| crystal | symmetry | system | method | remark | result |
|---|---|---|---|---|---|
| ordered NiSe0.5Te0.5 | P-6m2, hexagonal | - | SevenNet-0 (machine-learned potential) | - | volume 17.1 Å³ per atom |
| V4CdO8 | C2/m | - | PBE+U | - | energy of formation -2.27 eV per atom |
| TaNbO5 | Pm, monoclinic | - | DFT (PBEsol) | doubtful | mean electron mass 0.69 electron masses |
| HgMn2SeTe2 | P3m1, trigonal | - | DFT (PBEsol) | not the ground state | energy of formation -0.04 eV per atom |
| SrAuBi | P6_3/mmc, hexagonal | - | DFT (PBE) | - | lowest optical phonon at the zone centre (negative if imaginary) -27.20 cm⁻¹ |
| K3Au3Sb2 | R-3m, rhombohedral | +1.5% [0001] uniaxial strain | PET-OMat-S (machine-learned potential) | without LO-TO splitting | top optical phonon 179 cm⁻¹ |
| BaAlSiH | P3m1, trigonal | -1.6% (0001) biaxial strain | DFT (PBE) | - | volume 20.9 Å³ per atom |
| HfMo5CN5 | P3m1, trigonal | -2.25% (0001) biaxial strain | PET-MAD-S 1.6 (machine-learned potential) | - | volume 10.1 Å³ per atom |
| Na6CSe | P-6m2, hexagonal | - | PET-OMat-S (machine-learned potential) | without LO-TO splitting | top optical phonon 313 cm⁻¹ |
| CuAu-ordered GaInP2 | P-4m2 | at 1.5 GPa | r2SCAN meta-GGA | - | lattice constant a 3.977 Å; lattice constant c 5.682 Å; density 4.553 g/cm³; mean distance to the nearest neighbour 2.410 Å |
| TaWMoN3 | R3 | -0.75% biaxial strain in the (0001) plane | optB88-vdW | - | density of states within about 0.2 eV of the Fermi level 0.504 states/eV per atom; energy relative to the unstrained cell 2.535 meV/atom; mean in-plane stress, positive in tension -5.127 GPa |
| TaMnRuAl | F-43m | - | DFT-LDA | - | volume 13.4 Å³ per atom |
| ordered In0.5Al0.5P | P3m1, trigonal | - | DFT (PBE) | - | volume 23.5 Å³ per atom |
| PtAg3 | P2/m, monoclinic | - | optB88-vdW | - | density of states within about 0.2 eV of the Fermi level 0.334 states/eV per atom; mean Fermi velocity 8.277 10⁵ m/s |
| Lu3ZrP4 | Pm-3m | - | DFT (PBE) | - | volume 20.3 Å³ per atom |
| BaCuSnO4 | I4mm, tetragonal | P = 5 GPa | DFT (PBEsol) | - | change in volume -3.534 % |